rock salt-type AlN:Zn,Mo (25% Zn, 8.33% Mo, relative to all cations), stress-free, Al₃₂Zn₁₂Mo₄N₄₈ SQS supercell, one configuration | r2SCAN meta-GGA (remark: the same calculation in r2SCAN+rVV10 missed its lab check; an electronic state is unsure; a structure has almost no gap, so the k-mesh may be too coarse) | energy referenced to the wurtzite polymorph 355.1 meV per formula unit
gaseous ZrF4(OH2), name: aquatetrafluorozirconium | binary-encounter-Bethe (BEB) theory on G0W0 levels//ωB97X-D3(BJ) (remark: not checked against measurements) | electron-impact TICS at 15 eV 0.0898 Å² | electron-impact TICS at 20 eV 1.88 Å² | electron-impact TICS at 30 eV 5.13 Å² | electron-impact TICS at 50 eV 8.66 Å² | electron-impact TICS at 70 eV 10.2 Å² | electron-impact TICS at 100 eV 10.9 Å²